{"formula": "CuV3O8", "sg": "P-1", "case": "(010) surface, terminated by VO over O", "xc": "DFT-r2SCAN", "site-projected magnetic moment of the outermost Cu atoms [μB]": 0.00, "site-projected magnetic moment of the outermost V atoms [μB]": 0.00}
{"formula": "Fe3Al2Si4", "sg": "Cmcm", "case": "(001) surface, ending in half a plane of Si over Al", "xc": "DFT-r2SCAN", "WF [eV]": 4.9}
{"formula": "Pb0.491Ca0.509S", "sg": "Fm-3m", "case": "random alloy", "xc": "DFT-HSE06", "theoretical E_gap with SO coupling [eV]": 1.90}
{"formula": "Sr4MgFe3O12", "sg": "Im-3m", "case": "(110) surface, terminated by a half-occupied layer of O over a half-occupied layer of O and Sr2Fe2O2", "xc": "DFT-r2SCAN", "WF [eV]": 5.8}